Simulation summary

Q: What does DFT-r2SCAN give for cesium sodium aluminum iodide (Cs$_2$NaAlI$_6$) (P$\bar{3}$m1)?
A: The crystal density is 4.079 g cm⁻³, the average nearest-neighbor distance ⟨d$_{NN}$⟩ is 3.076 Å, the lattice parameter a is 8.251 Å, the c-axis length is 7.439 Å and the mean distance between the aluminum site and the 6 closest atoms is 2.796 Å.

Task: estimate the DFT-r2SCAN result for intermetallic NbNi$_4$ (R$\bar{3}$m).
Answer: crystal density 8.928 g cm⁻³, average nearest-neighbor distance ⟨d$_{NN}$⟩ 2.485 Å, lattice parameter a 2.602 Å, c-axis length 31.19 Å and mean distance between the nickel site and the 12 closest atoms 2.564 Å